Calculated properties

At the LDA on r²SCAN+rVV10 geometries level, a polar Pca2_1 Hf0.5Zr0.5O2(001) slab between the (110) faces of two molybdenum electrodes shorted together (8 cation planes thick, ordered alloy, bcc Mo strained to fit the film, abrupt single-domain model, polarization counted from cubic fluorite, with 1 O removed for each outermost cation at its top interface, at the bottom electrode) (remark: the same calculation in r2SCAN+rVV10 missed its lab check; includes any change in the interface's bonding) shows a change in electron barrier height on polarisation reversal (pointing away from the electrode minus towards it) of -0.09 eV.

At the TASK on r²SCAN+rVV10 geometries level, a polar Pca2_1 Hf0.5Zr0.5O2(001) slab between the (110) faces of two tungsten electrodes shorted together (8 cation planes thick, ordered alloy, bcc W strained to fit the film, abrupt single-domain model, polarization counted from cubic fluorite, with 1 O added for each outermost cation at its top interface, at the bottom electrode) (remark: the same calculation in r2SCAN+rVV10 missed its lab check; includes any change in the interface's bonding) shows a change in electron barrier height on polarisation reversal (pointing away from the electrode minus towards it) of -0.48 eV.

At the RPBE on r²SCAN+rVV10 geometries level, tetragonal (P4mm) PbTiO3(001) sandwiched between short-circuited Pd(001) electrodes (17 cation planes thick, ending in PbO, fcc Pd strained to fit the film, abrupt single-domain model) (remark: the same calculation in r2SCAN+rVV10 missed its lab check; includes any change in the interface's bonding) shows a change in electron barrier height on polarisation reversal (pointing away from the electrode minus towards it) of 0.73 eV.

According to LDA on r²SCAN+rVV10 geometries, a wurtzite-phase AlN (0001) layer between two grounded Al-terminated CoAl (001) contacts (8 cation layers, CsCl-type CoAl pseudomorphic to the film, single ferroelectric domain, abrupt junctions) (remark: the same calculation in r2SCAN+rVV10 missed its lab check; includes any change in the interface's bonding) has a change in electron barrier height on polarisation reversal (pointing away from the electrode minus towards it) of -1.03 eV.

According to PBEsol with a finer k-mesh on r²SCAN+rVV10 geometries, the Au(111)/w-AlN(0001)/Au(111) capacitor in short circuit (monodomain ferroelectric 8 cation layers thick, fcc Au constrained to its in-plane lattice, abrupt interfaces) (remark: the same calculation in r2SCAN+rVV10 missed its lab check; the electrode is strained by up to 6.6%; includes any change in the interface's bonding) has a change in electron barrier height on polarisation reversal (pointing away from the electrode minus towards it) of 1.07 eV.

At the RPBE on r²SCAN+rVV10 geometries level, a short-circuited TiN(111)/Hf0.5Zr0.5O2(001)/TiN(111) capacitor with a polar Pca2_1 film and Ti-terminated electrodes (8 cation planes thick, ordered alloy, rock-salt TiN strained to fit the film, abrupt single-domain model, polarization counted from cubic fluorite, with 1/2 O added for each outermost cation at its top interface, at the bottom electrode) (remark: the same calculation in r2SCAN+rVV10 missed its lab check; includes any change in the interface's bonding) shows a change in electron barrier height on polarisation reversal (pointing away from the electrode minus towards it) of 0.32 eV.

According to TASK on r²SCAN+rVV10 geometries, a polar Pca2_1 Hf0.5Zr0.5O2(111) slab between the (0001) faces of two ruthenium electrodes shorted together (6 cation planes thick, ordered alloy, hcp Ru strained to fit the film, abrupt single-domain model, polarization counted from cubic fluorite, with Al in place of all the outermost cations and 1/2 O removed for each outermost cation at its top interface, at the bottom electrode) (remark: the same calculation in r2SCAN+rVV10 missed its lab check; includes any change in the interface's bonding) has a change in electron barrier height on polarisation reversal (pointing away from the electrode minus towards it) of -0.20 eV.

At the PBEsol with a finer k-mesh on r²SCAN+rVV10 geometries level, a shorted capacitor of polar (Pca21) Hf0.5Zr0.5O2 (001) between Cu(111) electrodes (8 cation planes thick, ordered alloy, fcc Cu strained to fit the film, abrupt single-domain model, polarization counted from cubic fluorite) (remark: the same calculation in r2SCAN+rVV10 missed its lab check; includes any change in the interface's bonding) shows a change in electron barrier height on polarisation reversal (pointing away from the electrode minus towards it) of -0.43 eV.

According to PBEsol with a finer k-mesh on r²SCAN+rVV10 geometries, a polar Pca2_1 Hf0.5Zr0.5O2(001) slab between the (110) faces of two vanadium electrodes shorted together (tFE = 8 cation layers, cation-ordered, V (bcc) strained to the FE, abrupt interfaces, single domain, P referenced to Fm-3m fluorite) (remark: the same calculation in r2SCAN+rVV10 missed its lab check; includes any change in the interface's bonding) has a change in electron barrier height on polarisation reversal (pointing away from the electrode minus towards it) of 0.42 eV.

At the r²SCAN+rVV10 level, a polar Pca2_1 ZrO2(001) slab between the (111) faces of two platinum electrodes shorted together (single-domain slab with 8 cation planes, fcc platinum strained to fit it, atomically abrupt interfaces, polarization measured from the cubic fluorite structure) (remark: this method missed its lab check; the electrode is strained by up to 5.3%; an electrode reconstructed; includes any change in the interface's bonding) shows a change in electron barrier height on polarisation reversal (pointing away from the electrode minus towards it) of -0.09 eV, a Φn(P away from electrode) − Φn(P toward electrode), scaled to a thick film of -0.08 eV and an effective screening length λ of -0.007 angstrom.

According to TASK on r²SCAN+rVV10 geometries, polar o-phase (Pca21) Hf0.5Zr0.5O2(001) with RhAl(110) top and bottom contacts shorted together (ferroelectric: ordered alloy, 8 cation layers, single domain, electrodes: CsCl-type RhAl strained to the ferroelectric, interfaces: abrupt, polarization reference: cubic fluorite) (remark: the same calculation in r2SCAN+rVV10 missed its lab check; includes any change in the interface's bonding) has a change in electron barrier height on polarisation reversal (pointing away from the electrode minus towards it) of -0.43 eV.

At the spin-polarized r²SCAN+rVV10 on geometries relaxed without spin level, tetragonal (P4mm) KNbO3(001) sandwiched between short-circuited Al(001) electrodes (16 cation planes thick, ending in NbO2 below and KO above, fcc Al strained to fit the film, abrupt single-domain model, at the bottom electrode) (remark: the same calculation in r2SCAN+rVV10 missed its lab check; an electrode reconstructed; sensitive to the k-mesh; carriers spilled into the film in r2SCAN+rVV10, so barriers and fields reflect a pinned band edge, not the interface; includes any change in the interface's bonding) shows a change in electron barrier height on polarisation reversal (pointing away from the electrode minus towards it) of 0.03 eV.